When the (10-10) facet of 1T-nickel ditelluride in P-3m1 (6.6 Å film) is calculated with DFT (PBEsol) (remark: doubtful), the average DOS within approximately ±0.2 eV of the Fermi level is 0.320 states/eV per atom.
When TiTaRu2 in Fm-3m is calculated with DFT (PBE) (remark: doubtful), the average DOS within approximately ±0.2 eV of the Fermi level is 0.873 states/eV per atom.
When the (010) facet of Pt5NiGe3Si in Amm2 (6.9 Å film) is calculated with DFT (PBEsol), the average DOS within approximately ±0.2 eV of the Fermi level is 0.462 states/eV per atom.
When distrontium nitride in R-3m is calculated with DFT (PBE), the average DOS within approximately ±0.2 eV of the Fermi level is 0.314 states/eV per atom and the mean Fermi velocity ⟨v_F⟩ is 4.796 10⁵ m/s.
When the (111) facet of L12 Fe3Pt in Pm-3m (8.6 Å film) is calculated with DFT (PBE), the average DOS within approximately ±0.2 eV of the Fermi level is 1.209 states/eV per atom, the spin polarization near the Fermi level is -77.33 % and the largest local spin magnetic moment μ_spin is 2.832 μB.
When a 2D form of HfSnS2Se2 in Cm (1 layer) is calculated with DFT (PBEsol), the average DOS within approximately ±0.2 eV of the Fermi level is 0.179 states/eV per atom.
When the (10-10) surface of V2C in P-3m1 (7.5 Å film) is calculated with DFT (PBE), the average DOS within approximately ±0.2 eV of the Fermi level is 0.996 states/eV per atom.
We ran DFT (LDA) on the (001) facet of LiCoAs in P4/nmm (18.2 Å film) and found that its average DOS within approximately ±0.2 eV of the Fermi level is 0.823 states/eV per atom.
When the (010) facet of Pb2Si in Imm2 (13.9 Å film) is calculated with MS2 (remark: doubtful: the cells may differ in a second way, such as a distortion that only some of them made, so their differences needn't come from the stated change), the average DOS within approximately ±0.2 eV of the Fermi level is 0.315 states/eV per atom.
We ran DFT (PBEsol) on the (110) surface of rock-salt ZrC in Fm-3m (9.9 Å film) and found that its average DOS within approximately ±0.2 eV of the Fermi level is 0.335 states/eV per atom.
When ordered Hf0.5Zr0.5Si2 in Amm2 is calculated with DFT (PBE), the average DOS within approximately ±0.2 eV of the Fermi level is 0.235 states/eV per atom.
When a (10-10) film of Ti (about 10 Å thick, with Ta for the outermost Ti) is calculated with DFT (PBE), the average DOS within approximately ±0.2 eV of the Fermi level is 1.559 states/eV per atom.
We ran DFT (PBEsol) on the (001) surface of FeTi2S4 in C2/m (10.1 Å film) (remark: doubtful) and found that its average DOS within approximately ±0.2 eV of the Fermi level is 0.519 states/eV per atom.
When the (100) facet of tetragonal tungsten silicide (4.8 Å film) is calculated with WC, the average DOS within approximately ±0.2 eV of the Fermi level is 0.864 states/eV per atom.
When the (001) surface of orthorhombic TiNiSi in Pnma (7.0 Å film) is calculated with DFT (PBEsol), the average DOS within approximately ±0.2 eV of the Fermi level is 1.034 states/eV per atom.
When fluorite-type cobalt disilicide is calculated with DFT (PBE), the average DOS within approximately ±0.2 eV of the Fermi level is 0.342 states/eV per atom and the mean Fermi velocity ⟨v_F⟩ is 7.451 10⁵ m/s.
We ran LDA+SOC on a 2D form of ordered Hf0.5Zr0.5SeTe in P2/m (2 layers) and found that its average DOS within approximately ±0.2 eV of the Fermi level is 0.164 states/eV per atom.
We ran DFT (PBE) on sodium thallide in Pm-3m and found that its average DOS within approximately ±0.2 eV of the Fermi level is 0.536 states/eV per atom and its mean Fermi velocity ⟨v_F⟩ is 9.779 10⁵ m/s.
When the (010) facet of PtPdGe2 in P21/m (3.6 Å film) is calculated with DFT (LDA), the average DOS within approximately ±0.2 eV of the Fermi level is 0.391 states/eV per atom.
We ran AM05 on the (100) facet of ordered W0.5Mo0.5Si2 in C2/m (7.8 Å film) and found that its average DOS within approximately ±0.2 eV of the Fermi level is 0.555 states/eV per atom.
We ran DFT (LDA) on SnGe in F-43m (remark: doubtful) and found that its average DOS within approximately ±0.2 eV of the Fermi level is 0.052 states/eV per atom.
When the (100) facet of ordered W0.5Mo1.5N in Imm2 (8.4 Å film) is calculated with DFT (PBEsol), the average DOS within approximately ±0.2 eV of the Fermi level is 0.632 states/eV per atom.
We ran DFT (PBEsol) on the (110) facet of B2 GaCo (12.2 Å film) and found that its average DOS within approximately ±0.2 eV of the Fermi level is 0.604 states/eV per atom.
We ran DFT (LDA) on the (010) facet of ordered Zr0.5Ti0.5Si in Pmc21 (15.5 Å film) and found that its average DOS within approximately ±0.2 eV of the Fermi level is 0.653 states/eV per atom.